First-principles data

orthorhombic GeSi5Sn2 [Cmm2] / r²SCAN (remark: doubtful) / mean electron mass 0.32 electron masses
trigonal InN2Sc [P3m1] / DFT-LDA / mean electron mass 0.21 electron masses
monoclinic Cd2SSe [Cm] / GGA-PBE / mean electron mass 0.09 electron masses
SSeZr, 2D slab / GGA-PBE / mean electron mass 0.44 electron masses
tetragonal O2SnSr [P4mm] / GGA-PBEsol / mean electron mass 0.38 electron masses
K3LiZn2S4 [Imm2], at 5 GPa / GLLB-SC / mean electron mass 0.35 electron masses
monoclinic GeSi [Cm], under +3% shear between [010] and [001] / GGA-PBE / mean electron mass 0.28 electron masses
MgCdZn2O4 [Pm], +3% shear strain between [100] and [010] / GGA-PBEsol / mean electron mass 0.16 electron masses
monoclinic AsO8TaY2 [Cm] / GGA-PBE / mean electron mass 1.46 electron masses
WSeTe, sheet, +1% biaxial strain in its plane / GGA-PBEsol / mean electron mass 0.35 electron masses
tetragonal diindium pentatelluride (In2Te5) [I4/m] / GGA-PBEsol / mean electron mass 0.30 electron masses
TlGeI3 [R3m], +1.6% uniaxial strain along [0001] / r²SCAN / mean electron mass 0.36 electron masses
tetragonal Ba3O9Sn2Ti [P4/mmm], (100) in-plane biaxial strain of -0.8% / r²SCAN / mean electron mass 0.74 electron masses
MgGeZn2O4 [P3m1] / r²SCAN (remark: doubtful) / mean electron mass 0.33 electron masses
tetragonal lutetium orthotantalate (LuTaO4) [P-4m2] / DFT-LDA (remark: doubtful) / mean electron mass 0.62 electron masses
hexagonal dilithium peroxide / DFT-LDA / mean electron mass 0.92 electron masses
cubic CaTiO3 [Pm-3m] / mBJ / mean electron mass 0.74 electron masses
monoclinic indium digermanate / PBE+D3 / mean electron mass 0.24 electron masses
orthorhombic C4Si3Sn [Amm2], ε_[100] = +0.8%, uniaxial / DFT-LDA / mean electron mass 0.29 electron masses
tetragonal InKSe2 [P-4m2] / optB88-vdW / mean electron mass 0.19 electron masses
rhombohedral BiGe2SbTe5 [R3m] / r2SCAN+rVV10 (remark: doubtful: the gap is so narrow that the bands may be inverted) / mean electron mass 0.24 electron masses
tetragonal BrCs3I2 [I4/mmm] / GGA-PBEsol / mean electron mass 0.35 electron masses
tetragonal Ba3Hf2O9Zr [P4/mmm], +1% biaxial strain in (001), no Poisson relaxation / GGA-PBEsol / mean electron mass 0.52 electron masses
orthorhombic Ba3P4 [Fdd2], constrained to the Sr3P4 lattice / GGA-PBE (remark: doubtful: the gap is so narrow that the bands may be inverted) / mean electron mass 0.35 electron masses
KLiHI [P4mm] / GGA-PBE (remark: doubtful) / mean electron mass 0.58 electron masses
ScBiSb2Se2Te4, sheet, +3% uniaxial strain along a shortest lattice vector / GGA-PBE / mean electron mass 0.18 electron masses
Cs4ZrGeCl12 [R-3m] / GGA-PBEsol / mean electron mass 1.09 electron masses
tetragonal strontium tin oxide, +2.25% uniaxial deformation along [001], cell otherwise fixed / GGA-PBEsol / mean electron mass 0.29 electron masses
tetragonal CaH4Rb2 [I4/mmm] / mBJ (remark: doubtful) / mean electron mass 1.03 electron masses
MgZn3S2Se2 [P3m1], +3% uniaxial strain along [1-100] / rSCAN / mean electron mass 0.18 electron masses
trigonal Mo2SSe3 [P3m1] / r2SCAN+D3(BJ) / mean electron mass 0.70 electron masses
rhombohedral LaLu2O6Sb [R32] / r²SCAN / mean electron mass 0.58 electron masses